With r²SCAN+rVV10, we obtain for the etch step (*Si)3SiH + HCl(g) → (*Si)2SiHCl + *SiH (HCl breaking the Si-Si back bond) on H-terminated Si(111) with one H per top-layer Si atom (1.15 nm² surface cell) a ΔE_ZPE for the barrier measured from the adsorbed state of -0.04 eV, a zero-point energy correction to the transition-state energy, relative to the separated reactants of -0.02 eV, a ΔZPE_ads (before reaction) of 0.02 eV and a zero-point energy correction to the reaction energy, from separated reactants to product of 0.08 eV. With r²SCAN+rVV10, we obtain for the etch step (*O)3SiCl + HF(g) + H2O(g) → (*O)2SiClF + *OH + H2O(g) (HF breaking the Si-O back bond, with H2O as the proton's relay) on (101) surface of α-cristobalite SiO2 with a single-silanol density of 4.9 nm⁻² (1.63 nm² surface cell) a zero-point vibrational energy (ZPVE) correction to the barrier height from the adsorbed state of 0.02 eV, a ZPE correction to the transition-state energy relative to the separated reactants of 0.20 eV, a zero-point contribution to the pre-reaction co-adsorption energy of the two molecules of 0.18 eV and a zero-point contribution to ΔE_rxn from separated reactants to separated products of 0.11 eV. With r²SCAN+rVV10, we obtain for the reaction GeH4(g) + H* → GeH3* + H2(g) (exchange with a surface group; the molecule's Ge atom gives one of its own H atoms to the leaving group, and takes the surface's) at a surface Ge atom next to Si on H-covered Si(001)-2×1 (2.36 nm² surface cell) a ZPE(TS) − ZPE(adsorbed state) of -0.12 eV, a zero-point energy correction to the transition-state energy relative to the separated reactants of -0.09 eV, a zero-point vibrational energy (ZPVE) correction to the adsorption energy of the reactant before it reacts of 0.03 eV and a zero-point vibrational energy (ZPVE) correction to the reaction energy between separated reactants and separated products of -0.10 eV.